Computed values

Crystal & Space group & Theory & Reflectance dip wavelength [nm] & Reflectance R(λ$_{dip}$) [%] \\
\hline
intermetallic CaMgCu$_4$ & #216 & r2SCAN & 420 & 41 \\